crystal	symmetry	method	bulk modulus [GPa]
Pd₇Se₄	P2₁2₁2	r2SCAN+rVV10	128